Calculated properties

crystal & case & method & remark & result \\
\hline
ZnSe (F-43m) with P on 3.12% of the Se sites (6.9×10²⁰ cm⁻³) & periodic array of neutral dopants, at the undoped r2SCAN lattice, no spin-orbit coupling & HSE06 on r²SCAN geometries & this method missed its lab check & rigid-band blue shift of the absorption edge of the undoped host at the same hole density 0.279 eV; optical effective mass m*_opt (undoped host, rigid bands, same hole concentration) 0.672 m_e; unscreened Drude plasma frequency of the pure host with equivalent rigid-band hole doping 1.19 eV \\
wurtzite CdS (P63mc) with Br on 6.25% of the S sites (1.2×10²¹ cm⁻³) & periodic array of neutral dopants, at the undoped r2SCAN+rVV10 lattice, no spin-orbit coupling & TASK on r²SCAN geometries & the same calculation in HSE06 missed its lab check & BM shift (undoped host, RBA, same electron density n) 1.312 eV; optical mass m_opt of the unperturbed host bands filled to the same electron concentration 0.530 m_e; bare plasma energy for the same number of electrons in the rigid bands of the undoped host 1.80 eV \\
Zn-doped InSb (F-43m, 4.5×10²⁰ cm⁻³, 3.12% of In sites substituted) & regular array of uncharged dopant atoms, r2SCAN+rVV10-optimized cell of the undoped host, spin-orbit effects omitted & TASK on r²SCAN geometries & the same calculation in HSE06 missed its lab check & shift of the absorption edge to higher energy 0.407 eV; optical effective mass of the valence-band holes 0.366 m_e; bare free-carrier plasmon energy 1.30 eV \\
Sn-doped GaSb (F-43m, 2.7×10²⁰ cm⁻³, 1.56% of Ga sites substituted) & regular array of uncharged dopant atoms, r2SCAN+rVV10-optimized cell of the undoped host, spin-orbit effects omitted & TASK on r²SCAN geometries & the same calculation in HSE06 missed its lab check; the sampled k-points may miss some valleys & blue shift of the absorption edge of the undoped host at the same electron concentration in jellium 0.459 eV; electron effective mass from the plasma frequency (undoped host in jellium, same n) 0.159 m_e; bare plasma energy of the jellium-doped host at the same electron density 1.54 eV \\
Li-doped ZnTe (F-43m, 5.6×10²⁰ cm⁻³, 3.12% of Zn sites substituted) & regular array of uncharged dopant atoms, r2SCAN+rVV10-optimized cell of the undoped host, spin-orbit effects omitted & TASK on r²SCAN geometries & the same calculation in HSE06 missed its lab check & rigid-band blue shift of the absorption edge of the undoped host at the same hole density 0.281 eV; optical effective mass m*_opt (undoped host, rigid bands, same hole concentration) 0.518 m_e; unscreened Drude plasma frequency of the pure host with equivalent rigid-band hole doping 1.22 eV \\
Cd-doped γ-InSe (space group R3m), 3.12% Cd on the In sublattice, 5.3×10²⁰ cm⁻³ & bulk layered crystal, periodic neutral dopants, site beside 3 Se and 1 In (lower half of its layer, along z), undoped r2SCAN+rVV10 lattice, site symmetry 3m, no SOC & LAK on r²SCAN+rVV10 geometries & the same calculation in HSE06 missed its lab check; another form is close in energy, and other methods may prefer it & shift of the absorption edge to higher energy 0.551 eV; optical effective mass of the valence-band holes 0.573 m_e; bare free-carrier plasmon energy 1.13 eV \\
rutile-phase GeO₂ (space group P42/mnm) with 2.08% of the O atoms replaced by F (1.5×10²¹ cm⁻³) & non-SOC calculation, ordered array of neutral impurities, host at its undoped r2SCAN lattice constants & LAK on r²SCAN geometries & the same calculation in HSE06 missed its lab check & BM shift (undoped host, RBA, same electron density n) 1.502 eV; optical mass m_opt of the unperturbed host bands filled to the same electron concentration 0.490 m_e; bare plasma energy for the same number of electrons in the rigid bands of the undoped host 2.05 eV \\
GaSb (F-43m) with Ge on 6.25% of the Sb sites (1.1×10²¹ cm⁻³) & periodic array of neutral dopants, at the undoped r2SCAN+rVV10 lattice, no spin-orbit coupling & r²SCAN & the same calculation in HSE06 missed its lab check & rigid-band blue shift of the absorption edge of the undoped host at the same hole density 0.711 eV; optical effective mass m*_opt (undoped host, rigid bands, same hole concentration) 0.348 m_e; unscreened Drude plasma frequency of the pure host with equivalent rigid-band hole doping 2.09 eV \\